| Compound | Space group | System | Method | Remark | Result |
|---|---|---|---|---|---|
| Ba2SnBi2 | Cmc2_1 | - | PBEsol | - | ΔE_f -0.7 eV atom⁻¹ |
| NbIr | P4/mmm | - | r2SCAN+SOC | - | electronic density of states near the Fermi level (within about 0.4 eV) 0.820 states/eV per atom |
| In4Ga3P6As | Imm2 | - | LDA | - | calculated max. energy gap near E_F 0.481 eV; calculated ε(lowest unoccupied) − ε(highest occupied) 0.481 eV |
| Fe2Ni5(001) | C2/c | film thickness 12.7 Å | PBEsol | - | net magnetic moment μ 1.2 μB/atom |
| Pt3Ag2 | P1 | Pb_Ag center (site 3 of 4), substituted fraction x = 1/12 | PBEsol | - | electronic density of states near the Fermi level (within about 0.4 eV) 0.770 states/eV per atom |
| Zr4SnC2Se | P-6m2 | (11-20) surface, 6.8 Å film | r2SCAN | - | vacuum work function 3.3 eV |
| Al8C3N4 | R-3m | H_C center (4-fold site), substituted fraction x = 1/9 | PBEsol | - | substitution energy 0.8 eV |
| KIBr2 | R-3m | v_Br (q = 0) center, calculated in a cell of 28 atoms | RS-DDH | - | calculated ε(lowest unoccupied) − ε(highest occupied) 3.159 eV; total magnetization of the cell 1 μB; maximum local spin moment 0.431 μB |
| PdAu5Cu4 | Cmmm | - | PBEsol | - | cell volume per atom 15 Å³/atom |
| Sc3TlB | R-3m | - | r2SCAN+D3(BJ) | - | electronic density of states near the Fermi level (within about 0.4 eV) 0.855 states/eV per atom |
| MgSn5Te6 | C2/m | - | HISS | - | calculated bandgap energy 0.6 eV |
| SnGe | R3m | neutral Ge vacancy (site 1 of 4), 32-atom cell | SOGGA | - | electronic density of states near the Fermi level (within about 0.4 eV) 0.188 states/eV per atom |
| YCu3P2(11-20) | P-3m1 | film thickness 3.9 Å | HSE06 | - | calculated minimum direct band gap 1.269 eV |
| Pb4S3Te | Amm2 | neutral Pb-on-Te antisite, 32-atom cell | MS2 | doubtful: the moment doesn't fit the electron count, so bands are partly filled on this k-mesh | total magnetization of the cell 0.817 μB; maximum local spin moment 0.247 μB |
| Zn2AlTe4 | P-42m | - | r2SCAN | - | lattice parameter a 6.087 Å; lattice constant c 5.739 Å |
| BeTlCl3(110) | C2/m | film thickness 6.8 Å | vdW-DF2 | - | E_vac − E_CBM 3.1 eV |
| BaV2CoO8 | P-3 | (10-10) surface, 13.4 Å film | r2SCAN+rVV10 | doubtful: it includes the strain energy of another functional's geometry | surface energy per unit area 0.7 J/m^2 |
| ScB2C | Pmma | P_C center, substituted fraction x = 1/8 | LDA | - | electronic density of states near the Fermi level (within about 0.4 eV) 0.244 states/eV per atom |
| RuIr3 | P63/mmc | (10-10) surface, 9.4 Å film | optB88-vdW | doubtful: it includes the strain energy of another functional's geometry | surface energy per unit area 3.1 J/m^2 |
| SrMg2YAu4 | R-3m | v_Mg (q = 0) center, 32 atoms per supercell, pure elements as reference | r2SCAN | doubtful | formation energy E_f 1.3 eV |
| Mo2VReTe8 | Imm2 | Re_Mo (q = 0) center, calculated in a cell of 24 atoms | LDA | doubtful | total magnetization of the cell 0.001 μB; maximum local spin moment 0.000 μB |
| GeS2 | P4_2/nmc | Pt_Ge center, substituted fraction x = 1/8 | MVS | doubtful | k (193 nm) 2.199 |
| La2Ni3Ge | P-6m2 | (11-20) surface, 4.1 Å film | r2SCAN+rVV10 | - | electronic density of states near the Fermi level (within about 0.2 eV) 0.809 states/eV per atom |
| Sc4TiIr5(110) | P4/mmm | film thickness 6.5 Å | r2SCAN+SOC | - | calculated bandgap energy 0.0 eV |